First-principles data

Sr4MgZn3Ge4 (space group C2/c)
functional: r2SCAN
crystallographic density Dx: 4.738 g/cc
average nearest-neighbor distance ⟨dNN⟩: 2.798 angstrom
unit-cell edge length a: 8.833 angstrom
unit-cell parameter b: 15.31 angstrom
c: 9.963 angstrom
∠(a, c) of the conventional cell: 116.3 degrees

Sc₃GaAl₃P₇ (space group R3m)
functional: PET-MAD-S 1.6 (machine-learned potential)
remark: without LO-TO splitting
maximum zone-center phonon frequency (no LO-TO splitting): 455 cm⁻¹

CrTe2 (space group Pnnm), -1% biaxial strain in the (001) plane
functional: OFR2
remark: not the ground state
density of states within about 0.2 eV of the Fermi energy: 0.469 states/eV per atom
largest local magnetic moment (spin contribution): 2.529 μB

HfZrN₂ (space group P-6m2), starting from the P3m1 structure
functional: PET-MAD-S 1.6 (machine-learned potential)
relative energy E_rel (reference: P-6m2 structure): 0.00 meV per atom